## Mn on a grain-boundary Sc site in L12 Al3Sc (Σ11 symmetric tilt, plane (113), axis [1-10]), solute swapped for a Sc atom 2.6 Å from the plane of the boundary, one per 1.11 nm² of boundary area
r2SCAN results
remark: not checked against measurements
segregation energy from a substitutional site in bulk Al3Sc (negative if bound): -0.03 eV